DFT results

- trigonal TmGeO (P3̄m1, No. 164): r2SCAN density 8.44 g/cm³, energy above competing phases 32 meV/atom
- tetragonal Zr₅N₄ (I4/m, No. 87), start: r²SCAN: G0W0 from r2SCAN lifetime of electrons at 2 eV by G0W0 7.0 fs, inelastic mean free path of electrons at 2 eV by G0W0 3.3 nm, lifetime of holes at 2 eV by G0W0 4.3 fs, inelastic mean free path of holes at 2 eV by G0W0 1.8 nm, inelastic mean free path of electrons at 5 eV by G0W0 0.6 nm
- HfTi3O8 (P2): HSE06 electronic permittivity 5.36, lowest optical vibration at Γ 111 cm⁻¹, highest vibration at Γ, with the longitudinal shift 853 cm⁻¹
- trigonal CuBe₄O₄F (P3m1, No. 156): r2SCAN+U volume 8 Å³/atom
- RuAsSe (P21), (100) surface: r2SCAN+rVV10 ionization energy 5.3 eV
- trigonal ruthenium(II) iodide (P3̄m1, No. 164): HSE06, on the structure from r2SCAN+rVV10 electronic permittivity in HSE06 7.27
- CdZnAsP (P212121), temperature: 600, bands: hse06, carriers: holes, doping: 19: phonons at Γ and the response to a field (r2SCAN) static permittivity, as AMSET was given it 23.4, polar phonon's effective energy 20 meV
- Li2La3Ga2Ge3O5 (R-3m): r2SCAN formation energy -2.0 eV/atom
- monoclinic ZnSb₂ (P2₁/c, No. 14), temperature: 300: r2SCAN lattice thermal conductivity along c at 300 K by the Boltzmann equation in r2SCAN 8.73 W/(m K)
- monoclinic (NO)(B₂F₇) (P2₁, No. 4): the Bethe-Salpeter equation for an X-ray absorption spectrum (on r2SCAN's bands) cross-section at the first peak of the O K edge by the Bethe-Salpeter equation 9.69 Mb
- SmMoO3 (Pnma): r2SCAN volume 13 Å³/atom
- Ti2WReN4 (P-6m2): r2SCAN shear modulus 218 GPa, Young's modulus 540 GPa